r2SCAN molecular dynamics run on bare monoclinic HfO2(-111) slab, one impact of a neutral 25 eV F atom, θ = 0°, aim point 0.1 Å from the topmost Hf atom, impact parameters 1.69 Å to O at the top and 0.10 Å to Hf at 0.9 Å below the top, T = 0 K (remark: not checked against measurements; the pseudopotentials make the closest collision's repulsion too high; one trajectory, not a mean) finished: number of broken bonds remaining in the slab = 0.00